DFT results

crystal & space group & system & method & remark & result \\
\hline
β-SiC & - & Ag_C, q = +3, n_def = 1 × 10²⁰ cm⁻³, no scattering by free carriers & HSE06 (partly with r²SCAN force constants) + T-matrix and Boltzmann transport & the same calculation in r2SCAN missed its lab check on dopants that give free carriers; from a small supercell, whose images affect the defect strongly & average defect scattering rate of 2 THz phonons from mass contrast alone 0.97 ns⁻¹; average defect scattering rate of 3 THz phonons from mass contrast alone 7.6 ns⁻¹; average defect scattering rate of 4 THz phonons from mass contrast alone 51 ns⁻¹; average defect scattering rate of 6 THz phonons from mass contrast alone 340 ns⁻¹; average defect scattering rate of 8 THz phonons from mass contrast alone 88 ns⁻¹; average defect scattering rate of 12 THz phonons from mass contrast alone 70 ns⁻¹ \\
zinc blende Ge0.5Si0.5 & F-43m, cubic & vanadium substituting for silicon, ordered structure, charge state -1, 2 unpaired electrons, free-carrier scattering neglected, defect concentration 1 × 10²⁰ cm⁻³ & HSE06 (partly with r²SCAN force constants) + T-matrix and Boltzmann transport & the same calculation in r2SCAN missed its lab check on dopants that give free carriers; leaves out scattering by the defect's spin or reorientation; from a small supercell, whose images affect the defect strongly; the real, disordered material conducts heat much less well & average defect scattering rate of 0.5 THz phonons from mass contrast alone 0.00094 ns⁻¹; average defect scattering rate of 1 THz phonons from mass contrast alone 0.016 ns⁻¹; average defect scattering rate of 1.5 THz phonons from mass contrast alone 0.10 ns⁻¹; average defect scattering rate of 2 THz phonons from mass contrast alone 0.46 ns⁻¹; average defect scattering rate of 3 THz phonons from mass contrast alone 5.9 ns⁻¹; average defect scattering rate of 4 THz phonons from mass contrast alone 4.0 ns⁻¹ \\
cubic GaAs & - & Zn_Ga, q = -1, n_def = 1 × 10²⁰ cm⁻³, no scattering by free carriers & r²SCAN + T-matrix and Boltzmann transport & this method missed its lab check on dopants that give free carriers; the change in the bonds probably reaches beyond the atoms calculated & average defect scattering rate of 0.5 THz phonons from mass contrast alone 4.3e-05 ns⁻¹; average defect scattering rate of 1 THz phonons from mass contrast alone 0.00084 ns⁻¹; average defect scattering rate of 1.5 THz phonons from mass contrast alone 0.0066 ns⁻¹; average defect scattering rate of 2 THz phonons from mass contrast alone 0.054 ns⁻¹; average defect scattering rate of 3 THz phonons from mass contrast alone 0.18 ns⁻¹; average defect scattering rate of 4 THz phonons from mass contrast alone 0.029 ns⁻¹ \\
wurtzite ZnO & - & Zr_Zn, q = +2, n_def = 1 × 10²⁰ cm⁻³, no scattering by free carriers & PBEsol (partly with r²SCAN force constants) + T-matrix and Boltzmann transport & the same calculation in r2SCAN missed its lab check on dopants that give free carriers; the change in the bonds probably reaches beyond the atoms calculated & average defect scattering rate of 1.5 THz phonons from mass contrast alone 0.20 ns⁻¹; average defect scattering rate of 2 THz phonons from mass contrast alone 0.92 ns⁻¹; average defect scattering rate of 3 THz phonons from mass contrast alone 8.3 ns⁻¹; average defect scattering rate of 4 THz phonons from mass contrast alone 6.6 ns⁻¹ \\
ZnInGaO4 & R3m, rhombohedral & La_Zn, ordered host, 1×10²⁰ defects per cm³ in charge state +1, excluding free-carrier scattering & r²SCAN + T-matrix and Boltzmann transport & this method missed its lab check on dopants that give free carriers; the real, disordered material conducts heat much less well & average defect scattering rate of 0.5 THz phonons from mass contrast alone 0.0068 ns⁻¹; average defect scattering rate of 1 THz phonons from mass contrast alone 0.13 ns⁻¹; average defect scattering rate of 1.5 THz phonons from mass contrast alone 0.97 ns⁻¹; average defect scattering rate of 2 THz phonons from mass contrast alone 7.2 ns⁻¹; average defect scattering rate of 3 THz phonons from mass contrast alone 39 ns⁻¹; average defect scattering rate of 4 THz phonons from mass contrast alone 41 ns⁻¹ \\
alpha-Al2O3 & - & F_O, q = +1, n_def = 1 × 10²⁰ cm⁻³, no scattering by free carriers & HSE06 (partly with r²SCAN force constants) + T-matrix and Boltzmann transport & the same calculation in r2SCAN missed its lab check on dopants that give free carriers & average defect scattering rate of 2 THz phonons from mass contrast alone 0.00087 ns⁻¹; average defect scattering rate of 3 THz phonons from mass contrast alone 0.0045 ns⁻¹; average defect scattering rate of 4 THz phonons from mass contrast alone 0.014 ns⁻¹; average defect scattering rate of 6 THz phonons from mass contrast alone 0.082 ns⁻¹; average defect scattering rate of 8 THz phonons from mass contrast alone 0.21 ns⁻¹; average defect scattering rate of 12 THz phonons from mass contrast alone 5.6 ns⁻¹ \\
diamond cubic Si & Fd-3m, cubic & Al_Si, q = -1, n_def = 1 × 10²⁰ cm⁻³, no scattering by free carriers & HSE06 (partly with r²SCAN force constants) + T-matrix and Boltzmann transport & the same calculation in r2SCAN missed its lab check on dopants that give free carriers & average defect scattering rate of 1 THz phonons from mass contrast alone 4e-05 ns⁻¹; average defect scattering rate of 1.5 THz phonons from mass contrast alone 0.00022 ns⁻¹; average defect scattering rate of 2 THz phonons from mass contrast alone 0.00075 ns⁻¹; average defect scattering rate of 3 THz phonons from mass contrast alone 0.0060 ns⁻¹; average defect scattering rate of 4 THz phonons from mass contrast alone 0.042 ns⁻¹; average defect scattering rate of 6 THz phonons from mass contrast alone 0.086 ns⁻¹ \\
wurtzite AlN & - & Fe_Al, 1 × 10^20 defects per cm^3, each with charge +1 and 4 unpaired electrons, no phonon scattering by free carriers & PBEsol (partly with r²SCAN force constants) + T-matrix and Boltzmann transport & the same calculation in r2SCAN missed its lab check on dopants that give free carriers; leaves out scattering by the defect's spin or reorientation; the force constants are rough; sensitive to a small gap between the defect's levels & average defect scattering rate of 2 THz phonons from mass contrast alone 0.17 ns⁻¹; average defect scattering rate of 3 THz phonons from mass contrast alone 1.1 ns⁻¹; average defect scattering rate of 4 THz phonons from mass contrast alone 4.7 ns⁻¹; average defect scattering rate of 6 THz phonons from mass contrast alone 69 ns⁻¹; average defect scattering rate of 8 THz phonons from mass contrast alone 47 ns⁻¹; average defect scattering rate of 12 THz phonons from mass contrast alone 37 ns⁻¹ \\
zinc-blende InP & F-43m & O on P's site, charge -1, no free-carrier scattering, 1e20 defects/cm³ & PBEsol (partly with r²SCAN force constants) + T-matrix and Boltzmann transport & the same calculation in r2SCAN missed its lab check on dopants that give free carriers; from a small supercell, whose images affect the defect strongly & average defect scattering rate of 0.5 THz phonons from mass contrast alone 0.00099 ns⁻¹; average defect scattering rate of 1 THz phonons from mass contrast alone 0.021 ns⁻¹; average defect scattering rate of 1.5 THz phonons from mass contrast alone 0.21 ns⁻¹; average defect scattering rate of 2 THz phonons from mass contrast alone 0.84 ns⁻¹; average defect scattering rate of 3 THz phonons from mass contrast alone 0.11 ns⁻¹ \\
cubic BAs & - & O_As, 1 × 10²⁰ defects per cm³ in the -1 charge state, 2 unpaired spins each, oxygen displaced from the lattice site on relaxation, excluding scattering by free carriers & r²SCAN + T-matrix and Boltzmann transport & this method missed its lab check on dopants that give free carriers; leaves out scattering by the defect's spin or reorientation & average defect scattering rate of 1.5 THz phonons from mass contrast alone 0.13 ns⁻¹; average defect scattering rate of 2 THz phonons from mass contrast alone 0.40 ns⁻¹; average defect scattering rate of 3 THz phonons from mass contrast alone 1.9 ns⁻¹; average defect scattering rate of 4 THz phonons from mass contrast alone 6.4 ns⁻¹; average defect scattering rate of 6 THz phonons from mass contrast alone 37 ns⁻¹; average defect scattering rate of 8 THz phonons from mass contrast alone 60 ns⁻¹ \\
wurtzite GaN & P6_3mc, hexagonal & Zn_Ga, q = -1, n_def = 1 × 10²⁰ cm⁻³, no scattering by free carriers & PBEsol (partly with r²SCAN force constants) + T-matrix and Boltzmann transport & the same calculation in r2SCAN missed its lab check on dopants that give free carriers & average defect scattering rate of 1 THz phonons from mass contrast alone 0.00019 ns⁻¹; average defect scattering rate of 1.5 THz phonons from mass contrast alone 0.0010 ns⁻¹; average defect scattering rate of 2 THz phonons from mass contrast alone 0.0034 ns⁻¹; average defect scattering rate of 3 THz phonons from mass contrast alone 0.021 ns⁻¹; average defect scattering rate of 4 THz phonons from mass contrast alone 0.13 ns⁻¹; average defect scattering rate of 6 THz phonons from mass contrast alone 0.57 ns⁻¹ \\
corundum-type Ga2O3 & - & F_O, q = +1, n_def = 1 × 10²⁰ cm⁻³, no scattering by free carriers & r²SCAN + T-matrix and Boltzmann transport & this method missed its lab check on dopants that give free carriers & average defect scattering rate of 1.5 THz phonons from mass contrast alone 0.00039 ns⁻¹; average defect scattering rate of 2 THz phonons from mass contrast alone 0.0012 ns⁻¹; average defect scattering rate of 3 THz phonons from mass contrast alone 0.0055 ns⁻¹; average defect scattering rate of 4 THz phonons from mass contrast alone 0.015 ns⁻¹; average defect scattering rate of 6 THz phonons from mass contrast alone 0.013 ns⁻¹; average defect scattering rate of 8 THz phonons from mass contrast alone 0.69 ns⁻¹ \\